Task: estimate the PBEsol result for the Au_{Pt} defect in PtRu4 (space group P63/mmc) (25% Au).
Answer: density of states within about 0.4 eV of the Fermi level 0.920 states/eV per atom

Q: What does r2SCAN give for the Va_{P}× defect in GaN2PZr4 (space group P-6m2) (32-atom cell)?
A: The density of states within about 0.4 eV of the Fermi level is 0.344 states/eV per atom.

Q: What does r²SCAN+SOC give for the C_{i}× defect in C3Hf2NTa2 (space group Pmmm) (32-atom cell)?
A: The density of states within about 0.4 eV of the Fermi level is 0.212 states/eV per atom.

Task: estimate the HSE06 result for the Co_{Zn} defect (site 2 of 3) in AuSn3Sr2Zn4 (space group C222) (1 in 12).
Answer: density of states within about 0.4 eV of the Fermi level 0.283 states/eV per atom, spin polarisation near the Fermi level -1.17 %, net spin moment of the cell 2.026 μB and largest spin moment on one atom 2.010 μB